Calculated properties

With rVV10, we obtain for a sheet of beta-Cl2Mg [P-3m1] (1L) an EA of 2.49 eV.
Calculations on delafossite CuInO2(11-20) surface (5.0 Å thick film) with DFT-HSE06 yield an EA of 3.88 eV.
Calculations on scheelite LuO4V(0 0 1) surface (11.0 Å thick film) with DFT-PBE yield an EA of 4.83 eV.
Calculations on a sheet of Bi5SbTe9 with DFT-HSE06 yield an EA of 4.40 eV.
Calculations on monoclinic AlGaO3(1 0 0) surface (17.7 Å thick film) with DFT-PBEsol yield an EA of 3.89 eV.
Calculations on Na3As-type Na3P(0001) surface (4.4 Å thick film) with DFT-PBE yield an EA of 2.14 eV.
With DFT-PBEsol, we obtain for zincblende GaN(1 1 0) surface (9.5 Å thick film) an EA of 4.24 eV. In the lab, GaN (P63mc) shows an electron affinity of 4.1 eV.
With PBE+D3(BJ), we obtain for a sheet of ordered InTe0.5Se0.5 [Cm] (2 ML) (remark: doubtful) an EA of 4.31 eV.